The Al(Co) defect in TiNbCo4 (F-43m) (substitution level 1/16) was studied in DFT-PBE (remark: doubtful), where its total spin moment ms of the cell equals 1.375 Bohr magnetons. Within hybrid DFT (HSE06), the neutral Cu(i) defect in hexagonal lanthanum oxide (P-3m1) ((0001)-oriented, in-plane biaxial strain of +2%, supercell size 30 atoms) (remark: doubtful) is found to have a total spin moment ms of the cell of 1 Bohr magnetons. Within PBE+D3(BJ), the Al(Si) defect (site 2 of 2) in Si3CO8 (C2) (substitution level 1/12) is found to have a total spin moment ms of the cell of 0.962 Bohr magnetons and a largest on-site spin moment of 0.231 Bohr magnetons. Within DFT-PBEsol, In substituting for Zn (site 2 of 2) in MgCd3Zn2S6 (P3m1) (1 in 6) (remark: doubtful: the moment doesn't fit the electron count, so bands are partly filled on this k-mesh) is found to have a total spin moment ms of the cell of 0.775 Bohr magnetons and a largest on-site spin moment of 0.136 Bohr magnetons. Within DFT (r2SCAN), Al substituting for Sn (site 1 of 2) in MgCdSn2O6 (R3) (1 in 8) is found to have a total spin moment ms of the cell of 1 Bohr magnetons and a largest on-site spin moment of 0.112 Bohr magnetons. Within DFT (r2SCAN), the H(O) defect in fluorite thorium dioxide (substitution level 1/16) is found to have a total spin moment ms of the cell of 1 Bohr magnetons and a largest on-site spin moment of 0.048 Bohr magnetons. Within WC, the neutral V(Sn) defect (6-fold site) in gamma-tin nitride (periodic cell with 28 atoms) is found to have a total spin moment ms of the cell of 4 Bohr magnetons and a largest on-site spin moment of 0.676 Bohr magnetons. N substituting for O in CaCl2-type GeO2 (Pnnm) (under -1% of biaxial strain in the (100) plane, 1 in 16) was studied in SCAN, where its total spin moment ms of the cell equals 1 Bohr magnetons and its largest on-site spin moment equals 0.634 Bohr magnetons.